Al$_{2}$GaIn$_{3}$Te$_{6}$ (No. 8) was studied in SevenNet-l3i5+D3(BJ) (machine-learned potential), where its isotropic shear modulus μ (Hill approximation) equals 10.08 GPa, its VRH-averaged elastic modulus E equals 26.24 GPa, its highest Γ-point phonon frequency of the simulation cell equals 325.1 cm^-1, its ΔE$_{mix}$ vs. C2/m Ga$_{2}$AlTe$_{3}$ and C2/m In$_{2}$AlTe$_{3}$ equals 12.75 meV per atom and its Poisson's ratio (Hill) equals 0.302.

Within SevenNet-0 (machine-learned potential), SrCaCu2As2 (P-3m1) is found to have an isotropic shear modulus μ (Hill approximation) of 24.06 GPa, a VRH-averaged elastic modulus E of 63.53 GPa, a c$_{11}$ of 120.9 GPa, a c$_{12}$ of 62.85 GPa, a c$_{13}$ of 36.63 GPa and a c$_{33}$ of 61.82 GPa.

B$_{3}$Fe$_{2}$Ru (No. 155) was studied in PET-OMat-S (machine-learned potential), where its isotropic shear modulus μ (Hill approximation) equals 157.1 GPa, its VRH-averaged elastic modulus E equals 399.8 GPa, its highest Γ-point phonon frequency of the simulation cell equals 640.2 cm^-1, its ΔE$_{mix}$ vs. P$\bar{6}$m2 RuB and P$\bar{6}$m2 FeB equals 39.66 meV per atom, its Poisson's ratio (Hill) equals 0.272 and its v$_{L}$ (polycrystal) equals 8.092 km/s.

BaF$_{6}$RbRh (No. 216) was studied in SevenNet-0 (machine-learned potential), where its isotropic shear modulus μ (Hill approximation) equals 15.26 GPa, its VRH-averaged elastic modulus E equals 40.20 GPa, its c$_{11}$ equals 57.94 GPa, its c$_{12}$ equals 26.09 GPa, its c$_{44}$ equals 14.83 GPa and its Poisson's ratio (Hill) equals 0.318.

Mn$_{4}$TiV$_{5}$ (No. 123) was studied in PET-OMat-S (machine-learned potential), where its isotropic shear modulus μ (Hill approximation) equals 93.75 GPa, its VRH-averaged elastic modulus E equals 242.9 GPa, its c$_{11}$ equals 383.0 GPa, its c$_{12}$ equals 111.6 GPa, its c$_{13}$ equals 117.0 GPa and its c$_{33}$ equals 328.7 GPa.

In2ScAgPd2 (I4mm) was studied in MACE-MPA-0 (machine-learned potential), where its isotropic shear modulus μ (Hill approximation) equals 26.61 GPa, its VRH-averaged elastic modulus E equals 72.13 GPa, its highest Γ-point phonon frequency of the simulation cell equals 213.7 cm^-1, its ΔE$_{mix}$ vs. P4/mmm In$_{2}$ScPd$_{3}$ and P4/mmm In$_{2}$ScAg$_{3}$ equals 6.470 meV per atom, its Poisson's ratio (Hill) equals 0.356 and its v$_{L}$ (polycrystal) equals 3.677 km/s.

Within MACE-MPA-0 (machine-learned potential), AsLaORh (No. 129) is found to have an isotropic shear modulus μ (Hill approximation) of 42.06 GPa, a VRH-averaged elastic modulus E of 110.2 GPa, a c$_{11}$ of 180.5 GPa, a c$_{12}$ of 82.39 GPa, a c$_{13}$ of 72.68 GPa and a c$_{33}$ of 100.0 GPa.

Within PET-MAD-S 1.6 (machine-learned potential), Ag$_{3}$F$_{4}$LiSr$_{4}$Te$_{4}$ (No. 121) is found to have an isotropic shear modulus μ (Hill approximation) of 23.10 GPa, a VRH-averaged elastic modulus E of 59.94 GPa, a highest Γ-point phonon frequency of the simulation cell of 302.1 cm^-1, a ΔE$_{mix}$ vs. P4/nmm SrLiTeF and P4/nmm SrAgTeF of 1.556 meV per atom, a Poisson's ratio (Hill) of 0.298 and a v$_{L}$ (polycrystal) of 3.717 km/s.

Sr2SiO4 (Fddd) was studied in MACE-MPA-0 (machine-learned potential), where its isotropic shear modulus μ (Hill approximation) equals 35.03 GPa, its VRH-averaged elastic modulus E equals 92.22 GPa, its Poisson's ratio (Hill) equals 0.316, its v$_{L}$ (polycrystal) equals 5.682 km/s, its polycrystalline shear wave velocity equals 2.945 km/s and its Debye temperature from elastic constants equals 391.9 K.

Rb$_{2}$S$_{4}$SeTe (No. 1) was studied in MACE-MPA-0 (machine-learned potential), where its isotropic shear modulus μ (Hill approximation) equals 3.75 GPa, its VRH-averaged elastic modulus E equals 9.73 GPa, its highest Γ-point phonon frequency of the simulation cell equals 448.9 cm^-1, its Poisson's ratio (Hill) equals 0.296, its v$_{L}$ (polycrystal) equals 2.048 km/s and its polycrystalline shear wave velocity equals 1.103 km/s.

HfMoN$_{2}$ (No. 187) was studied in PET-OMAD-S (machine-learned potential), where its isotropic shear modulus μ (Hill approximation) equals 170.9 GPa, its VRH-averaged elastic modulus E equals 428.1 GPa, its c$_{11}$ equals 515.4 GPa, its c$_{12}$ equals 149.9 GPa, its c$_{13}$ equals 170.8 GPa and its c$_{33}$ equals 591.7 GPa.

Within PET-OMat-S (machine-learned potential), Ag$_{5}$Cu (No. 123) is found to have an isotropic shear modulus μ (Hill approximation) of 21.29 GPa, a VRH-averaged elastic modulus E of 59.31 GPa, a c$_{11}$ of 127.2 GPa, a c$_{12}$ of 59.91 GPa, a c$_{13}$ of 88.43 GPa and a c$_{33}$ of 100.4 GPa.

Within EAM (force field), Au$_{3}$FePt$_{2}$ (No. 8) is found to have an isotropic shear modulus μ (Hill approximation) of 43.80 GPa, a VRH-averaged elastic modulus E of 122.6 GPa, a highest Γ-point phonon frequency of the simulation cell of 193.7 cm^-1, a ΔE$_{mix}$ vs. C2/m FePt$_{5}$ and C2/m FeAu$_{5}$ of 155.8 meV per atom, a Poisson's ratio (Hill) of 0.400 and a v$_{L}$ (polycrystal) of 3.729 km/s.

Within PET-OMat-S (machine-learned potential), BeCdSe$_{3}$Sn (No. 11) is found to have an isotropic shear modulus μ (Hill approximation) of 12.88 GPa, a VRH-averaged elastic modulus E of 33.01 GPa, a highest Γ-point phonon frequency of the simulation cell of 511.3 cm^-1, a Poisson's ratio (Hill) of 0.282, a v$_{L}$ (polycrystal) of 2.898 km/s and a polycrystalline shear wave velocity of 1.598 km/s.

HfPtZn (P-62m) was studied in SevenNet-0 (machine-learned potential), where its isotropic shear modulus μ (Hill approximation) equals 16.38 GPa, its VRH-averaged elastic modulus E equals 47.43 GPa, its c$_{11}$ equals 195.8 GPa, its c$_{12}$ equals 171.5 GPa, its c$_{13}$ equals 143.4 GPa and its c$_{33}$ equals 142.3 GPa.

Within MACE-MPA-0 (machine-learned potential), NiPdSrZn (No. 160) is found to have an isotropic shear modulus μ (Hill approximation) of 24.72 GPa, a VRH-averaged elastic modulus E of 64.14 GPa, a c$_{11}$ of 115.5 GPa, a c$_{12}$ of 46.64 GPa, a c$_{13}$ of 20.06 GPa and a c$_{33}$ of 83.43 GPa.

Within MACE-MPA-0 (machine-learned potential), Co$_{8}$Rh (No. 139) is found to have an isotropic shear modulus μ (Hill approximation) of 104.1 GPa, a VRH-averaged elastic modulus E of 266.3 GPa, a c$_{11}$ of 363.6 GPa, a c$_{12}$ of 87.78 GPa, a c$_{13}$ of 155.3 GPa and a c$_{33}$ of 288.1 GPa.

Sc$_{3}$SiSnZn$_{4}$ (No. 174) was studied in MACE-MPA-0 (machine-learned potential), where its isotropic shear modulus μ (Hill approximation) equals 47.21 GPa, its VRH-averaged elastic modulus E equals 118.7 GPa, its highest Γ-point phonon frequency of the simulation cell equals 283.8 cm^-1, its ΔE$_{mix}$ vs. P$\bar{6}$2m Sc$_{3}$Zn$_{4}$Si$_{2}$ and P$\bar{6}$2m Sc$_{3}$Zn$_{4}$Sn$_{2}$ equals 11.37 meV per atom, its Poisson's ratio (Hill) equals 0.258 and its v$_{L}$ (polycrystal) equals 5.109 km/s.

Within MACE-MPA-0 (machine-learned potential), cadmium metastannate (No. 161) is found to have an isotropic shear modulus μ (Hill approximation) of 66.94 GPa, a VRH-averaged elastic modulus E of 174.4 GPa, a c$_{11}$ of 273.7 GPa, a c$_{12}$ of 130.4 GPa, a c$_{13}$ of 96.53 GPa and a c$_{33}$ of 176.0 GPa.

Within SevenNet-l3i5 (machine-learned potential), Ag$_{3}$GeMg$_{4}$ (No. 166) is found to have an isotropic shear modulus μ (Hill approximation) of 9.17 GPa, a VRH-averaged elastic modulus E of 26.25 GPa, a c$_{11}$ of 85.78 GPa, a c$_{12}$ of 56.80 GPa, a c$_{13}$ of 50.45 GPa and a c$_{33}$ of 87.23 GPa.

BiCa$_{2}$O$_{6}$P (No. 36) was studied in r2SCAN, where its isotropic shear modulus μ (Hill approximation) equals 32.81 GPa, its VRH-averaged elastic modulus E equals 85.66 GPa, its Poisson's ratio (Hill) equals 0.305, its v$_{L}$ (polycrystal) equals 4.894 km/s, its polycrystalline shear wave velocity equals 2.591 km/s and its Debye temperature from elastic constants equals 356.6 K.

Within PET-OMat-S (machine-learned potential), PdTa$_{8}$ (No. 139) is found to have an isotropic shear modulus μ (Hill approximation) of 53.22 GPa, a VRH-averaged elastic modulus E of 146.2 GPa, a c$_{11}$ of 255.3 GPa, a c$_{12}$ of 152.3 GPa, a c$_{13}$ of 167.7 GPa and a c$_{33}$ of 242.0 GPa.

Sr3CaS4 (Cmmm) was studied in PET-OMat-S (machine-learned potential), where its isotropic shear modulus μ (Hill approximation) equals 33.43 GPa, its VRH-averaged elastic modulus E equals 82.09 GPa, its Poisson's ratio (Hill) equals 0.228, its v$_{L}$ (polycrystal) equals 5.324 km/s, its polycrystalline shear wave velocity equals 3.161 km/s and its Debye temperature from elastic constants equals 348.5 K.

Within PET-MAD-S 1.6 (machine-learned potential), Al$_{5}$As$_{3}$P$_{2}$ (No. 5) is found to have an isotropic shear modulus μ (Hill approximation) of 43.07 GPa, a VRH-averaged elastic modulus E of 107.7 GPa, a Poisson's ratio (Hill) of 0.250, a theoretical Vickers hardness (H$_{v}$, empirical model) of 6.504 GPa, a v$_{L}$ (polycrystal) of 6.362 km/s and a polycrystalline shear wave velocity of 3.674 km/s.

Cr$_{2}$Mn$_{2}$TaV$_{7}$ (No. 107) was studied in PET-OMat-S (machine-learned potential), where its isotropic shear modulus μ (Hill approximation) equals 59.35 GPa, its VRH-averaged elastic modulus E equals 162.1 GPa, its highest Γ-point phonon frequency of the simulation cell equals 319.9 cm^-1, its ΔE$_{mix}$ vs. P4/mmm V$_{4}$CrMn and P4/mmm Ta$_{4}$CrMn equals 17.14 meV per atom, its Poisson's ratio (Hill) equals 0.366 and its v$_{L}$ (polycrystal) equals 5.916 km/s.

CdMgO$_{3}$Zn (No. 36) was studied in MACE-MPA-0 (machine-learned potential), where its isotropic shear modulus μ (Hill approximation) equals 30.64 GPa, its VRH-averaged elastic modulus E equals 83.67 GPa, its highest Γ-point phonon frequency of the simulation cell equals 551.4 cm^-1, its ΔE$_{mix}$ vs. P21 CdZn$_{2}$O$_{3}$ and P21 CdMg$_{2}$O$_{3}$ equals -10.13 meV per atom, its Poisson's ratio (Hill) equals 0.365 and its v$_{L}$ (polycrystal) equals 5.326 km/s.

MgO$_{4}$Ti$_{2}$ (No. 63) was studied in SevenNet-l3i5 (machine-learned potential), where its isotropic shear modulus μ (Hill approximation) equals 76.27 GPa, its VRH-averaged elastic modulus E equals 200.0 GPa, its Poisson's ratio (Hill) equals 0.311, its v$_{L}$ (polycrystal) equals 7.984 km/s, its polycrystalline shear wave velocity equals 4.181 km/s and its Debye temperature from elastic constants equals 646.1 K.

Ir$_{2}$Pt$_{12}$Rh (No. 87) was studied in PET-OMat-S (machine-learned potential), where its isotropic shear modulus μ (Hill approximation) equals 65.95 GPa, its VRH-averaged elastic modulus E equals 181.5 GPa, its c$_{11}$ equals 319.9 GPa, its c$_{12}$ equals 199.0 GPa, its c$_{13}$ equals 214.7 GPa and its c$_{33}$ equals 305.7 GPa.

Ge$_{2}$Mn$_{6}$P (No. 189) was studied in MACE-MPA-0 (machine-learned potential), where its isotropic shear modulus μ (Hill approximation) equals 67.03 GPa, its VRH-averaged elastic modulus E equals 170.3 GPa, its c$_{11}$ equals 224.1 GPa, its c$_{12}$ equals 80.06 GPa, its c$_{13}$ equals 100.5 GPa and its c$_{33}$ equals 133.2 GPa.

AuNi$_{2}$PtSc$_{4}$ (No. 166) was studied in SevenNet-0 (machine-learned potential), where its isotropic shear modulus μ (Hill approximation) equals 13.34 GPa, its VRH-averaged elastic modulus E equals 38.53 GPa, its c$_{11}$ equals 140.3 GPa, its c$_{12}$ equals 107.9 GPa, its c$_{13}$ equals 100.6 GPa and its c$_{33}$ equals 145.3 GPa.

Nb7WCo16 (P-43m) was studied in SevenNet-l3i5 (machine-learned potential), where its isotropic shear modulus μ (Hill approximation) equals 64.70 GPa, its VRH-averaged elastic modulus E equals 176.7 GPa, its highest Γ-point phonon frequency of the simulation cell equals 330.6 cm^-1, its Poisson's ratio (Hill) equals 0.365, its v$_{L}$ (polycrystal) equals 5.613 km/s and its polycrystalline shear wave velocity equals 2.587 km/s.

Al$_{2}$Mo$_{5}$Ti (No. 115) was studied in MACE-MPA-0 (machine-learned potential), where its isotropic shear modulus μ (Hill approximation) equals 104.6 GPa, its VRH-averaged elastic modulus E equals 272.5 GPa, its c$_{11}$ equals 451.2 GPa, its c$_{12}$ equals 121.5 GPa, its c$_{13}$ equals 136.2 GPa and its c$_{33}$ equals 388.8 GPa.